DFT results

chlorine-modified Y2O3(111) (bixbyite, bare starting surface, 0.5 substitutions/nm², each replacing one O with 2 Cl), 1.94 nm² cell
functional: r²SCAN+rVV10
remark: from a provisional projection
baseline mean ICOHP per surviving Y–O back bond, prior to modification, surface Y that goes on to bond 1 added Cl: -3.67 eV
final-state average ICOHP of the unbroken back bonds to O of surface Y atoms having 1 added Cl neighbours: -3.73 eV

initially bare amorphous InGaZnO4, after replacing 6.0 O per nm² by 2 Br each, 1.16 nm² cell
functional: r²SCAN+rVV10
remark: a rebuilt layer, which a real surface needn't reach; from a provisional projection; one patch of a glass that a learned potential made
baseline mean ICOHP per surviving Ga–O back bond, prior to modification, surface Ga that goes on to bond 1 added Br: -5.98 eV
final-state average ICOHP of the unbroken back bonds to O of surface Ga atoms having 1 added Br neighbours: -5.94 eV

hydroxylated β-Ga2O3(010) (starting terminal/bridging OH = 5.8/5.8 nm⁻²) with F substituting for OH at a coverage of 5.8 F nm⁻², 1.37 nm² cell
functional: r²SCAN+rVV10
remark: from a provisional projection
baseline mean ICOHP per surviving Ga–O back bond, prior to modification, surface Ga that goes on to bond 1 added F: -5.27 eV
final-state average ICOHP of the unbroken back bonds to O of surface Ga atoms having 1 added F neighbours: -5.29 eV

OH-bearing a-Al2O3 + 1.8 HCl(ads)/nm² in a rearranged geometry, 1.11 nm² cell
functional: r²SCAN+rVV10
remark: a rebuilt layer, which a real surface needn't reach; from a provisional projection; one patch of a glass that a learned potential made
baseline mean ICOHP per surviving Al–O back bond, prior to modification, surface Al that goes on to bond 1 added Cl: -5.21 eV
final-state average ICOHP of the unbroken back bonds to O of surface Al atoms having 1 added Cl neighbours: -5.19 eV

amorphous HfO2 with 2.5 HCl nm⁻² adsorbed on the clean surface, 1.20 nm² cell
functional: r²SCAN+rVV10
remark: a rebuilt layer, which a real surface needn't reach; from a provisional projection; one patch of a glass that a learned potential made
baseline mean ICOHP per surviving Hf–O back bond, prior to modification, surface Hf that goes on to bond 1 added Cl: -5.28 eV
final-state average ICOHP of the unbroken back bonds to O of surface Hf atoms having 1 added Cl neighbours: -4.67 eV

α-quartz SiO2(0001) with 9.7 geminal silanols per nm², after replacing 9.7 OH per nm² by F, 1.44 nm² cell
functional: r²SCAN+rVV10
remark: from a provisional projection
baseline mean ICOHP per surviving Si–O back bond, prior to modification, surface Si that goes on to bond 2 added F: -8.92 eV
final-state average ICOHP of the unbroken back bonds to O of surface Si atoms having 2 added F neighbours: -9.16 eV

initially clean monoclinic ZrO2(-111) with 10.5 HBr per nm² adsorbed, 1.33 nm² cell
functional: r²SCAN+rVV10
remark: a rebuilt layer, which a real surface needn't reach; from a provisional projection
mean ICOHP in the unmodified structure for the back bonds to O that remain intact when surface Zr binds 2 added Br and is lifted: -5.06 eV
ICOHP on the modified surface averaged over the intact backbonds to O neighbors of a raised surface Zr bearing 2 added Br: -4.09 eV

F-substituted rutile TiO2(110) (initially bare, 1.7 O/nm² replaced, 2 F per O), 1.15 nm² cell
functional: r²SCAN+rVV10
remark: a rebuilt layer, which a real surface needn't reach; from a provisional projection; sensitive to the slab's thickness
baseline mean ICOHP per surviving Ti–O back bond, prior to modification, surface Ti that goes on to bond 1 added F: -4.03 eV
final-state average ICOHP of the unbroken back bonds to O of surface Ti atoms having 1 added F neighbours: -4.20 eV

initially clean (10-10) facet of wurtzite-phase ZnO with HBr adsorbed to an areal density of 1.5 × 10¹⁴ cm⁻², 1.34 nm² cell
functional: r²SCAN+rVV10
remark: from a provisional projection
baseline mean ICOHP per surviving Zn–O back bond, prior to modification, surface Zn that goes on to bond 1 added Br: -2.41 eV
final-state average ICOHP of the unbroken back bonds to O of surface Zn atoms having 1 added Br neighbours: -1.96 eV

(111) surface of cubic bixbyite In2O3, initially clean, following adsorption of 5.1 HBr nm⁻², 1.78 nm² cell
functional: r²SCAN+rVV10
remark: a rebuilt layer, which a real surface needn't reach; from a provisional projection
mean ICOHP in the unmodified structure for the back bonds to O that remain intact when surface In binds 3 added Br and is lifted: -4.16 eV
ICOHP on the modified surface averaged over the intact backbonds to O neighbors of a raised surface In bearing 3 added Br: -4.06 eV

initially clean MgO(100) with 2.8 adsorbed HBr molecules per nm², 1.41 nm² cell
functional: r²SCAN+rVV10
remark: a rebuilt layer, which a real surface needn't reach; from a provisional projection
baseline mean ICOHP per surviving Mg–O back bond, prior to modification, surface Mg that goes on to bond 1 added Br: -1.37 eV
final-state average ICOHP of the unbroken back bonds to O of surface Mg atoms having 1 added Br neighbours: -1.27 eV

hydroxylated rutile SnO2(110), with 4.7 terminal OH and 4.7 bridging OH per nm², after replacing 9.3 OH per nm² by F, 1.29 nm² cell
functional: r²SCAN+rVV10
remark: from a provisional projection; sensitive to the slab's thickness
baseline mean ICOHP per surviving Sn–O back bond, prior to modification, surface Sn that goes on to bond 1 added F: -4.54 eV
final-state average ICOHP of the unbroken back bonds to O of surface Sn atoms having 1 added F neighbours: -4.38 eV